First-principles data

r2SCAN run on Au2Cu3Y [P6/mmm] finished: D(E_F) = 0.39 per eV per atom
r2SCAN shifted to the HSE06 gap run on LiO4RbW [Cc] finished: direct absorption onset at α = 1 μm⁻¹ = 6.79 eV, calculated E_onset − E_g = 0.33 eV, direct absorption onset at α = 10 μm⁻¹ = 6.85 eV, α_direct at λ = 589 nm = 0.00 per μm, maximum theoretical PV efficiency for a 0.5-micrometer-thick absorber (direct absorption only) = 0.0 %
HSE06 run on O7P2Rb4 [P6_3/mmc] finished: calculated E_g = 5.35 eV
r2SCAN run on Al5Ge5Ta2 [Cmcm] finished: electron occupation of the 5d subshell per tantalum atom = 4.3, occupied Ta 5d band center relative to the Fermi level = -2.87 eV, electron occupation of the 3p subshell per aluminum atom = 1.8, occupied Al 3p band center relative to the Fermi level = -4.75 eV, electron occupation of the 4s subshell per germanium atom = 1.3, occupied Ge 4s band center relative to the Fermi level = -8.84 eV